Relaxed structures from a DFT study of a vacancy of In next to a vacancy of O in In2O3 (Ia-3)

They can include metastable forms and reference structures, such as a clean host or a free molecule. Learned potentials proposed many of the starting structures, and made any amorphous part.

A periodic cell (In63O95, charge +3, net moment 2 μB), relaxed in HSE06:
158
Lattice="0 -10.157 -10.157 0 -10.157 10.157 -10.157 0 10.157" pbc="T T T"
In -2.197 -10.136 -7.625
In -0.004 -7.608 -7.279
O -0.951 -11.56 -6.383
O -1.422 -8.799 -6.052
In -2.551 -12.328 -5.088
In -0.012 -10.123 -5.045
O -1.467 -13.924 -4.133
O -3.655 -8.81 -4.103
O -0.984 -6.507 -3.75
O -4.107 -11.568 -3.749
O -1.333 -11.131 -3.636
In -0.074 -12.782 -3.016
In -2.215 -15.248 -2.563
In -2.896 -10.149 -2.53
In -2.226 -5.069 -2.535
In -0.014 -17.808 -2.227
In -5.078 -12.69 -2.2
In -0.023 -7.638 -2.214
O -3.672 -14.237 -1.411
O -6.428 -11.138 -1.412
O -1.315 -9.226 -1.381
O -0.837 -13.675 -1.324
O -4.124 -8.715 -1.339
O -1.04 -3.668 -1.349
O -1.444 -16.541 -1.001
O -3.667 -11.485 -0.979
O -1.444 -6.429 -0.992
In -0.026 -15.268 -0.071
In -5.052 -15.226 0.002
In -2.518 -12.988 -0.006
In -7.623 -12.369 0.002
In -5.1 -10.17 0.007
In -2.56 -7.961 -0.011
In -0.024 -5.09 0.003
In -2.567 -2.85 0.019
In -5.033 -5.138 0.065
In -0.004 -10.03 0.178
O -3.629 -16.555 0.979
O -1.445 -11.432 0.977
O -6.514 -8.828 0.972
O -3.634 -6.433 0.994
O -1.427 -1.328 0.993
O -0.949 -18.861 1.336
O -1.191 -14.202 1.377
O -4.035 -13.8 1.356
O -6.06 -11.601 1.369
O -8.819 -11.137 1.417
O -3.752 -9.191 1.411
O -1.024 -8.661 1.388
O -6.393 -6.105 1.443
O -1.363 -4.093 1.417
O -4.142 -3.663 1.358
In -0.037 -12.582 2.238
In -5.063 -7.655 2.217
In -0.003 -2.532 2.204
In -2.856 -15.217 2.533
In -7.292 -10.177 2.547
In -2.871 -5.086 2.55
In -2.244 -10.117 2.579
In -5.084 -12.705 2.897
In -5.04 -2.599 2.962
O -1.333 -16.18 3.632
O -3.762 -11.134 3.647
O -1.339 -6.053 3.648
O -3.735 -0.97 3.644
O -4.097 -16.653 3.741
O -6.418 -14.258 3.727
O -8.822 -9.196 3.683
O -6.063 -8.75 3.73
O -4.104 -6.504 3.741
O -6.397 -4.132 3.69
O -9.177 -13.79 3.751
O -1.008 -11.559 3.766
O -3.662 -13.894 4.123
O -1.421 -8.811 4.119
O -8.748 -6.441 4.118
O -3.632 -3.75 4.128
O -6.543 -11.499 4.169
In -0.011 -5.106 5.032
In -2.547 -17.425 5.075
In -5.066 -15.24 5.094
In -0.013 -15.233 5.062
In -7.617 -13.041 5.127
In -2.542 -12.354 5.084
In -5.062 -10.139 5.057
In -0.006 -10.15 5.093
In -7.607 -7.961 5.076
In -2.539 -7.277 5.072
In -5.066 -5.087 5.105
In -7.611 -2.876 5.066
O -6.491 -16.608 6.024
O -1.419 -13.898 6.04
O -3.645 -8.807 6.039
O -6.509 -6.412 6.047
O -8.73 -11.535 6.336
O -4.088 -11.558 6.38
O -9.15 -8.75 6.441
O -0.975 -6.501 6.411
O -8.819 -4.114 6.447
O -6.052 -3.648 6.425
O -6.418 -19.35 6.492
O -3.748 -16.19 6.522
O -8.847 -14.308 6.453
O -1.333 -11.131 6.508
O -6.372 -9.144 6.479
O -3.738 -6.046 6.499
O -6.115 -13.845 6.604
In -5.079 -17.777 7.273
In -0.01 -12.703 7.274
In -5.062 -7.583 7.263
In -7.359 -15.35 7.527
In -7.81 -10.091 7.626
In -2.847 -10.121 7.594
In -7.282 -5.079 7.614
In -5.04 -12.585 7.918
O -8.846 -16.255 8.708
O -6.385 -11.164 8.693
O -1.335 -9.164 8.747
O -8.824 -6.103 8.724
O -6.074 -16.556 8.812
O -3.89 -14.216 8.764
O -4.077 -8.684 8.784
O -6.049 -6.494 8.818
O -9.193 -1.44 8.807
O -8.732 -18.978 9.181
O -3.626 -11.454 9.162
O -8.733 -8.951 9.188
O -6.479 -3.745 9.189
O -7.137 -14.096 9.714
In -5.095 -10.073 10.039
In -7.62 -17.452 10.157
In -2.532 -7.945 10.164
In -7.612 -7.259 10.158
In -10.151 -0.006 10.156
O -8.091 -14.093 10.598
O -6.521 -8.817 11.101
O -8.75 -3.752 11.126
O -9.163 -16.541 11.497
O -9.178 -6.512 11.485
O -5.819 -11.442 11.573
O -8.877 -11.167 11.565
O -3.744 -9.173 11.553
O -6.401 -6.035 11.588
In -5.072 -7.615 12.356
In -7.346 -10.161 12.647
In -7.946 -5.067 12.697
In -7.872 -15.332 12.778
In -10.15 -7.597 13.057
O -9.126 -13.833 13.716
O -8.837 -9.193 13.796
O -6.067 -8.762 13.858
O -6.505 -11.515 14.193
O -8.717 -6.422 14.252
In -5.086 -10.149 15.216
In -7.612 -7.992 15.206
O -8.734 -11.512 16.187
O -9.171 -8.745 16.567
In -7.957 -10.174 17.771

A periodic cell (In63O95, charge +2, net moment 1 μB), relaxed in HSE06:
158
Lattice="0 -10.157 -10.157 0 -10.157 10.157 -10.157 0 10.157" pbc="T T T"
In -2.19 -10.124 -7.613
O -0.926 -11.558 -6.38
O -1.403 -8.786 -6.045
In -2.558 -12.324 -5.095
In -0.002 -10.122 -5.046
O -1.472 -13.927 -4.143
O -3.645 -8.803 -4.091
O -0.978 -6.503 -3.75
O -4.096 -11.567 -3.723
O -1.327 -11.129 -3.634
In -0.078 -12.782 -3.025
In -2.219 -15.249 -2.566
In -2.893 -10.15 -2.526
In -2.224 -5.07 -2.537
In -0.021 -17.815 -2.232
In -5.078 -12.686 -2.195
In -0.016 -7.638 -2.214
O -3.67 -14.233 -1.408
O -6.432 -11.133 -1.407
O -1.317 -9.225 -1.379
O -0.84 -13.677 -1.332
O -4.124 -8.711 -1.334
O -1.034 -3.672 -1.349
O -1.453 -16.547 -1.006
O -3.671 -11.48 -0.968
O -1.438 -6.429 -0.993
In -0.033 -15.273 -0.078
In -5.053 -15.219 0.006
In -2.521 -12.987 -0.005
In -7.622 -12.364 0.004
In -10.153 -10.158 0.004
In -5.099 -10.164 0.009
In -2.559 -7.957 -0.009
In -0.016 -5.091 0.005
In -2.559 -2.858 0.021
In -5.033 -5.128 0.063
In -0.006 -10.03 0.178
O -3.628 -16.542 0.97
O -1.471 -11.428 0.98
O -6.516 -8.823 0.968
O -3.634 -6.434 0.991
O -1.424 -1.326 0.999
O -0.931 -18.854 1.335
O -4.11 -3.679 1.34
O -1.194 -14.203 1.37
O -4.036 -13.792 1.361
O -6.056 -11.595 1.372
O -8.813 -11.133 1.42
O -3.754 -9.188 1.415
O -1.027 -8.656 1.387
O -6.393 -6.103 1.438
O -1.345 -4.095 1.422
In -0.043 -12.58 2.234
In -5.06 -7.646 2.213
In -2.858 -15.219 2.53
In -7.286 -10.171 2.547
In -2.245 -10.115 2.579
In -2.875 -5.068 2.552
In -5.081 -12.7 2.901
In -10.153 -7.599 2.876
In -5.062 -2.504 2.881
O -1.329 -16.173 3.631
O -3.764 -11.126 3.65
O -1.338 -6.058 3.64
O -4.091 -16.647 3.735
O -6.417 -14.253 3.726
O -9.172 -13.796 3.749
O -8.81 -9.187 3.681
O -6.053 -8.747 3.722
O -4.1 -6.497 3.739
O -6.395 -4.111 3.677
O -3.691 -0.937 3.693
O -1.014 -11.561 3.768
O -3.66 -13.89 4.124
O -1.411 -8.812 4.118
O -8.742 -6.431 4.11
O -3.655 -3.717 4.095
O -6.542 -11.495 4.17
In -0.012 -5.113 5.024
In -2.544 -17.424 5.072
In -5.066 -15.243 5.089
In -0.008 -15.225 5.059
In -7.616 -13.04 5.127
In -2.543 -12.348 5.09
In -5.061 -10.134 5.062
In -7.598 -7.948 5.071
In -2.54 -7.276 5.067
In -5.063 -5.062 5.086
In -7.598 -2.874 5.077
O -6.492 -16.611 6.016
O -1.418 -13.895 6.042
O -3.64 -8.804 6.046
O -6.497 -6.405 6.04
O -8.732 -11.535 6.324
O -8.852 -14.31 6.449
O -4.093 -11.561 6.375
O -9.145 -8.745 6.437
O -0.975 -6.501 6.407
O -8.815 -4.113 6.45
O -6.045 -3.656 6.438
O -6.415 -19.342 6.51
O -3.745 -16.192 6.515
O -1.341 -11.122 6.512
O -6.373 -9.129 6.462
O -3.74 -6.043 6.493
O -6.117 -13.854 6.594
In -5.079 -17.776 7.272
In -0.014 -12.696 7.277
In -5.054 -7.593 7.281
In -7.362 -15.357 7.519
In -7.801 -10.087 7.62
In -2.869 -10.129 7.616
In -7.272 -5.08 7.61
In -5.044 -12.593 7.916
O -6.376 -11.163 8.635
O -8.852 -16.26 8.699
O -3.89 -14.233 8.743
O -1.34 -9.165 8.748
O -8.816 -6.101 8.724
O -6.076 -16.557 8.809
O -4.116 -8.738 8.811
O -6.04 -6.479 8.812
O -9.197 -1.437 8.816
O -8.735 -18.976 9.179
O -3.616 -11.485 9.162
O -8.739 -8.948 9.178
O -6.478 -3.737 9.193
O -7.145 -14.114 9.697
In -5.124 -10.192 10.147
In -7.622 -17.447 10.154
In -2.557 -7.96 10.158
In -7.601 -7.259 10.156
O -8.098 -14.103 10.58
O -6.514 -8.776 11.095
O -8.745 -3.747 11.126
O -9.159 -16.53 11.493
O -9.175 -6.511 11.484
O -5.867 -11.432 11.62
O -8.919 -11.163 11.562
O -3.709 -9.146 11.57
O -6.397 -6.014 11.589
In -5.074 -7.626 12.348
In -10.155 -2.529 12.362
In -7.275 -10.236 12.611
In -7.944 -5.068 12.696
In -7.864 -15.308 12.773
In -10.129 -7.615 13.056
O -9.136 -13.829 13.719
O -8.805 -9.222 13.774
O -6.042 -8.752 13.872
O -6.498 -11.507 14.301
O -8.713 -6.43 14.25
In -10.149 -10.155 15.239
In -5.079 -10.149 15.226
In -7.596 -8.013 15.183
O -8.75 -11.517 16.205
O -9.17 -8.744 16.558
In -7.959 -10.171 17.769

A periodic cell (In63O95, charge +1), relaxed in HSE06:
158
Lattice="0 -10.157 -10.157 0 -10.157 10.157 -10.157 0 10.157" pbc="T T T"
In -2.198 -10.13 -7.616
O -0.93 -11.562 -6.379
O -1.403 -8.789 -6.042
In -2.56 -12.335 -5.096
In -0.002 -10.123 -5.046
O -1.469 -13.931 -4.142
O -3.648 -8.806 -4.093
O -0.98 -6.496 -3.754
O -4.094 -11.573 -3.724
O -1.326 -11.132 -3.635
In -0.07 -12.784 -3.024
In -2.204 -15.259 -2.549
In -2.89 -10.158 -2.525
In -2.242 -5.064 -2.536
In -0.021 -17.827 -2.226
In -5.074 -12.696 -2.199
In -0.021 -7.627 -2.22
O -3.673 -14.243 -1.408
O -6.431 -11.148 -1.412
O -1.315 -9.216 -1.386
O -1.047 -3.674 -1.352
O -0.846 -13.684 -1.346
O -4.11 -8.744 -1.339
O -1.422 -16.534 -0.986
O -3.666 -11.501 -0.969
O -1.443 -6.427 -0.997
In -5.05 -15.218 0.006
In -2.502 -13.004 -0.008
In -7.625 -12.372 0.003
In -5.094 -10.183 0.008
In -2.581 -7.941 -0.012
In -0.025 -5.091 0.003
In -2.585 -2.874 0.02
In -0.005 -0.021 0.003
In -5.151 -5.089 0.068
In -0.012 -10.004 0.173
O -3.629 -16.537 0.974
O -1.461 -11.423 0.963
O -6.516 -8.868 0.966
O -3.67 -6.419 0.971
O -1.434 -1.347 0.998
O -0.947 -18.889 1.341
O -4.127 -3.679 1.345
O -1.176 -14.203 1.364
O -4.026 -13.792 1.362
O -6.057 -11.62 1.373
O -8.818 -11.149 1.423
O -3.753 -9.196 1.414
O -1.041 -8.638 1.384
O -1.354 -4.106 1.419
O -6.405 -6.165 1.462
In -0.012 -12.574 2.2
In -5.064 -7.656 2.205
In -0.008 -2.539 2.208
In -2.845 -15.212 2.528
In -7.286 -10.185 2.548
In -2.894 -5.082 2.535
In -2.239 -10.123 2.574
In -5.08 -12.71 2.908
In -10.147 -7.611 2.868
In -5.076 -2.505 2.875
O -1.334 -16.181 3.628
O -1.341 -6.052 3.642
O -4.094 -16.64 3.738
O -6.42 -14.259 3.729
O -3.764 -11.129 3.652
O -8.808 -9.198 3.683
O -6.05 -8.759 3.719
O -4.101 -6.507 3.738
O -6.409 -4.113 3.65
O -3.693 -0.94 3.696
O -9.175 -13.796 3.757
O -1.01 -11.566 3.752
O -3.665 -13.893 4.131
O -1.415 -8.814 4.116
O -8.733 -6.412 4.081
O -3.66 -3.722 4.091
O -6.543 -11.506 4.174
In -7.599 -7.926 5.045
In -0.005 -5.116 5.041
In -2.546 -17.423 5.072
In -5.08 -15.248 5.107
In -7.612 -13.053 5.145
In -2.546 -12.348 5.09
In -5.065 -10.139 5.069
In -2.542 -7.273 5.067
In -5.074 -5.064 5.067
In -7.606 -2.887 5.055
O -6.505 -16.59 6.049
O -1.418 -13.899 6.034
O -3.64 -8.806 6.046
O -6.496 -6.399 6.037
O -8.731 -11.526 6.324
O -4.102 -11.565 6.39
O -6.378 -9.109 6.447
O -9.147 -8.731 6.427
O -0.978 -6.511 6.408
O -8.816 -4.119 6.444
O -6.048 -3.655 6.428
O -6.419 -19.354 6.508
O -3.745 -16.199 6.516
O -8.842 -14.312 6.472
O -1.346 -11.125 6.508
O -3.739 -6.035 6.492
O -6.109 -13.842 6.594
In -5.088 -17.786 7.279
In -0.019 -12.707 7.268
In -5.051 -7.587 7.276
In -7.336 -15.307 7.639
In -7.806 -10.062 7.609
In -2.878 -10.135 7.619
In -7.272 -5.078 7.604
In -5.08 -12.587 7.951
O -6.361 -11.095 8.624
O -8.846 -16.327 8.673
O -3.91 -14.232 8.749
O -1.345 -9.174 8.748
O -8.821 -6.088 8.723
O -6.055 -16.66 8.821
O -4.105 -8.719 8.813
O -6.044 -6.477 8.809
O -9.201 -1.463 8.814
O -8.738 -19.023 9.181
O -3.625 -11.479 9.173
O -8.741 -8.924 9.171
O -6.479 -3.743 9.19
O -7.078 -14.199 9.641
In -10.078 -15.241 10.074
In -7.624 -17.484 10.153
In -5.121 -10.166 10.152
In -2.539 -7.945 10.162
In -7.604 -7.247 10.154
O -8.169 -14.18 10.617
O -6.515 -8.753 11.102
O -8.752 -3.753 11.127
O -9.181 -16.634 11.483
O -9.179 -6.51 11.485
O -5.854 -11.394 11.635
O -8.928 -11.094 11.585
O -3.71 -9.131 11.574
O -6.399 -6 11.588
In -5.073 -7.614 12.354
In -7.272 -10.212 12.621
In -7.892 -15.258 12.652
In -7.949 -5.066 12.701
In -10.135 -7.611 13.06
O -9.145 -13.818 13.715
O -8.803 -9.201 13.791
O -6.044 -8.737 13.882
O -6.503 -11.504 14.304
O -8.717 -6.424 14.251
In -10.156 -15.231 15.197
In -10.148 -10.161 15.231
In -5.082 -10.15 15.226
In -7.598 -7.992 15.209
O -8.755 -11.528 16.199
O -9.176 -8.756 16.56
In -7.964 -10.186 17.767

A periodic cell (In63O95, net moment 1 μB), relaxed in HSE06:
158
Lattice="0 -10.157 -10.157 0 -10.157 10.157 -10.157 0 10.157" pbc="T T T"
In -2.197 -10.131 -7.615
O -0.931 -11.562 -6.383
O -1.404 -8.79 -6.043
In -2.555 -12.336 -5.093
O -1.463 -13.927 -4.135
O -3.65 -8.806 -4.094
O -0.981 -6.494 -3.754
O -4.095 -11.573 -3.724
O -1.327 -11.13 -3.637
In -0.064 -12.774 -3.007
In -2.201 -15.257 -2.546
In -2.888 -10.156 -2.526
In -2.242 -5.063 -2.535
In -0.021 -17.827 -2.225
In -5.073 -12.696 -2.199
In -0.019 -7.625 -2.221
O -3.676 -14.244 -1.408
O -6.43 -11.148 -1.413
O -1.317 -9.21 -1.39
O -1.047 -3.669 -1.351
O -0.853 -13.695 -1.341
O -4.111 -8.742 -1.338
O -1.421 -16.539 -0.984
O -3.665 -11.5 -0.969
O -1.443 -6.422 -0.996
In -5.05 -15.219 0.007
In -2.502 -13.005 -0.007
In -7.624 -12.372 0.003
In -5.092 -10.182 0.008
In -2.576 -7.941 -0.012
In -0.023 -5.089 0.002
In -2.583 -2.873 0.021
In -0.004 -0.022 0.004
In -5.148 -5.089 0.069
In -0.008 -10.018 0.159
O -3.627 -16.538 0.975
O -1.464 -11.427 0.967
O -6.514 -8.867 0.967
O -3.666 -6.419 0.973
O -1.433 -1.346 0.998
O -0.945 -18.889 1.34
O -4.125 -3.679 1.347
O -1.174 -14.207 1.37
O -4.027 -13.793 1.362
O -6.056 -11.619 1.37
O -8.817 -11.148 1.423
O -3.751 -9.195 1.415
O -1.033 -8.646 1.38
O -1.353 -4.105 1.42
O -6.402 -6.165 1.463
In -0.011 -12.576 2.202
In -5.061 -7.656 2.208
In -0.007 -2.539 2.209
In -2.843 -15.212 2.529
In -7.284 -10.184 2.548
In -2.891 -5.082 2.537
In -2.236 -10.124 2.572
In -5.079 -12.709 2.907
In -10.145 -7.612 2.869
In -5.073 -2.505 2.878
O -1.331 -16.183 3.629
O -1.339 -6.052 3.643
O -4.093 -16.64 3.74
O -6.419 -14.258 3.728
O -3.761 -11.128 3.653
O -8.807 -9.195 3.678
O -6.05 -8.756 3.722
O -4.1 -6.507 3.74
O -6.405 -4.114 3.65
O -3.693 -0.942 3.697
O -9.173 -13.797 3.757
O -1.006 -11.567 3.755
O -3.662 -13.894 4.13
O -1.415 -8.814 4.115
O -8.73 -6.41 4.081
O -3.656 -3.723 4.094
O -6.537 -11.505 4.169
In -7.599 -7.927 5.049
In -0.003 -5.113 5.046
In -2.545 -17.424 5.073
In -5.08 -15.247 5.108
In -7.613 -13.05 5.143
In -2.544 -12.349 5.089
In -10.155 -10.125 5.109
In -5.065 -10.14 5.07
In -2.539 -7.274 5.069
In -5.071 -5.064 5.07
In -7.605 -2.887 5.055
O -1.418 -13.899 6.035
O -3.639 -8.807 6.048
O -6.495 -6.398 6.039
O -6.506 -16.59 6.051
O -8.728 -11.522 6.307
O -4.099 -11.567 6.391
O -9.148 -8.726 6.424
O -0.977 -6.513 6.409
O -8.816 -4.118 6.444
O -6.047 -3.655 6.428
O -6.419 -19.353 6.51
O -3.746 -16.199 6.517
O -8.841 -14.309 6.478
O -1.343 -11.124 6.508
O -6.379 -9.113 6.452
O -3.737 -6.036 6.494
O -6.107 -13.843 6.593
In -5.087 -17.785 7.28
In -0.018 -12.707 7.269
In -5.052 -7.589 7.279
In -7.336 -15.305 7.64
In -7.812 -10.069 7.614
In -2.877 -10.136 7.62
In -7.273 -5.077 7.605
In -5.079 -12.588 7.951
O -6.358 -11.097 8.628
O -8.845 -16.328 8.676
O -1.343 -9.176 8.748
O -8.821 -6.081 8.723
O -6.055 -16.658 8.823
O -3.909 -14.233 8.751
O -4.102 -8.719 8.814
O -6.042 -6.477 8.811
O -9.2 -1.462 8.815
O -8.736 -19.024 9.182
O -3.622 -11.478 9.174
O -8.738 -8.914 9.173
O -6.48 -3.742 9.19
O -7.076 -14.197 9.644
In -10.079 -15.243 10.078
In -7.622 -17.484 10.154
In -5.121 -10.167 10.152
In -2.538 -7.945 10.163
In -7.605 -7.249 10.154
O -8.165 -14.182 10.621
O -6.512 -8.755 11.105
O -8.75 -3.752 11.128
O -9.178 -16.635 11.484
O -9.177 -6.507 11.486
O -5.853 -11.397 11.637
O -8.926 -11.097 11.589
O -3.71 -9.132 11.575
O -6.398 -6.002 11.589
In -5.073 -7.615 12.356
In -7.272 -10.214 12.621
In -7.889 -15.259 12.654
In -7.948 -5.066 12.702
In -10.134 -7.613 13.057
O -9.141 -13.818 13.718
O -8.802 -9.201 13.793
O -6.044 -8.738 13.884
O -6.503 -11.504 14.305
O -8.716 -6.425 14.253
In -10.155 -15.231 15.198
In -10.147 -10.161 15.231
In -5.081 -10.151 15.227
In -7.598 -7.991 15.21
O -8.752 -11.527 16.2
O -9.176 -8.756 16.562
In -7.962 -10.186 17.767

A periodic cell (In63O95, charge +1, net moment 2 μB), relaxed in HSE06:
158
Lattice="0 -10.157 -10.157 0 -10.157 10.157 -10.157 0 10.157" pbc="T T T"
In -2.201 -10.16 -7.617
In -0.009 -7.614 -7.271
O -0.982 -11.584 -6.402
O -1.441 -8.819 -6.027
In -2.524 -12.373 -5.085
In -0.009 -10.159 -5.071
O -1.415 -13.935 -4.097
O -3.658 -8.829 -4.092
O -4.107 -11.597 -3.732
O -0.972 -6.496 -3.731
O -1.36 -11.155 -3.639
In -2.183 -5.057 -2.551
In -2.142 -15.286 -2.529
In -2.896 -10.156 -2.537
In -4.931 -12.873 -2.297
O -3.687 -14.324 -1.402
O -1.365 -9.188 -1.418
O -0.978 -13.811 -1.339
O -4.118 -8.764 -1.31
O -0.955 -3.651 -1.346
O -1.402 -16.592 -0.96
O -3.835 -11.528 -0.991
O -1.412 -6.418 -0.976
In -5.079 -15.231 0.019
In -2.542 -13.048 0.011
In -2.505 -7.937 0.019
In -0.005 -5.092 0.006
In -2.534 -2.874 -0.008
In -7.715 -12.424 0.075
In -4.959 -10.099 0.136
O -1.46 -11.488 0.93
O -3.65 -16.576 0.973
O -6.462 -8.823 0.962
O -3.651 -6.415 0.973
O -1.421 -1.354 0.986
O -6.075 -11.564 1.197
O -4.124 -13.802 1.334
O -0.952 -8.742 1.348
O -4.098 -3.656 1.344
O -0.985 -18.911 1.372
O -1.356 -14.259 1.422
O -6.421 -6.05 1.425
O -1.341 -4.116 1.421
O -8.829 -11.168 1.495
O -3.685 -9.139 1.486
In -0.005 -12.698 2.191
In -5.082 -7.584 2.214
In -0.025 -2.562 2.229
In -7.301 -10.134 2.528
In -2.865 -5.08 2.543
In -2.882 -15.239 2.551
In -2.159 -10.16 2.566
In -5.083 -12.693 2.867
In -5.077 -2.542 2.873
O -6.417 -14.255 3.644
O -3.751 -11.129 3.628
O -6.419 -4.116 3.649
O -4.115 -16.656 3.739
O -1.351 -16.211 3.667
O -0.988 -11.587 3.714
O -8.829 -9.179 3.662
O -6.062 -8.73 3.722
O -4.085 -6.504 3.737
O -1.328 -6.062 3.676
O -3.736 -0.974 3.673
O -9.189 -13.827 3.752
O -6.504 -11.499 4.037
O -3.657 -13.888 4.101
O -1.391 -8.828 4.123
O -8.741 -6.427 4.125
O -3.649 -3.74 4.104
In -5.068 -5.105 5.049
In -7.628 -2.887 5.048
In -2.544 -17.424 5.087
In -10.125 -15.261 5.087
In -5.076 -15.225 5.081
In -0.004 -15.226 5.082
In -7.616 -13.034 5.066
In -2.531 -12.351 5.083
In -5.082 -10.156 5.059
In -7.627 -7.965 5.081
In -2.52 -7.298 5.076
O -8.737 -11.502 6.037
O -3.669 -8.811 6.036
O -6.477 -6.437 6.044
O -6.496 -16.55 6.051
O -1.406 -13.88 6.057
O -6.051 -13.795 6.412
O -4.118 -11.572 6.403
O -9.196 -8.744 6.424
O -0.909 -6.575 6.433
O -6.029 -3.7 6.387
O -6.352 -19.31 6.47
O -3.734 -16.217 6.509
O -8.81 -14.262 6.503
O -1.36 -11.113 6.506
O -6.426 -9.19 6.487
O -3.693 -6.052 6.494
O -8.793 -4.123 6.494
In -5.096 -17.769 7.292
In -10.148 -12.707 7.276
In -5.074 -7.613 7.267
In -7.266 -15.224 7.621
In -7.963 -10.158 7.611
In -2.894 -10.152 7.612
In -7.277 -5.078 7.595
In -10.111 -17.824 8.041
In -5.077 -12.686 7.955
In -10.156 -7.614 7.955
O -8.799 -16.178 8.748
O -3.723 -14.257 8.73
O -6.428 -11.123 8.732
O -8.802 -6.038 8.739
O -6.037 -16.646 8.826
O -9.188 -11.574 8.806
O -1.369 -9.21 8.755
O -4.125 -8.718 8.81
O -6.046 -6.428 8.803
O -9.154 -1.53 8.934
O -6.455 -3.556 9.122
O -6.486 -13.883 9.184
O -3.666 -11.496 9.18
O -8.743 -8.804 9.175
O -8.858 -18.873 9.378
In -7.619 -12.35 10.15
In -10.155 -10.155 10.148
In -5.085 -10.153 10.148
In -10.136 -0.037 10.141
In -7.61 -17.417 10.169
In -10.149 -15.23 10.167
In -5.068 -15.224 10.155
In -2.532 -7.978 10.165
In -7.623 -7.269 10.154
O -8.739 -13.878 11.12
O -6.502 -8.803 11.115
O -8.74 -3.803 11.173
O -9.194 -16.628 11.528
O -6.056 -11.573 11.495
O -9.184 -6.523 11.503
O -8.829 -11.125 11.572
O -3.743 -9.193 11.573
O -6.418 -6.038 11.564
In -5.07 -7.619 12.343
In -7.972 -15.237 12.7
In -7.277 -10.161 12.685
In -7.956 -5.111 12.722
In -10.131 -7.637 13.055
O -8.793 -9.196 13.825
O -9.196 -13.841 13.867
O -6.038 -8.747 13.866
O -6.492 -11.512 14.248
O -8.707 -6.437 14.268
In -5.097 -10.172 15.226
In -10.125 -10.176 15.263
In -7.571 -7.978 15.252
O -8.86 -11.618 16.071
O -9.205 -8.608 16.515
In -10.102 -12.644 17.453
